DFT results

[DFT (PBEsol)] CrZrCN in R3m, -1% isotropic strain within the (0001) plane (remark: not the ground state): V/N = 10 Å³/atom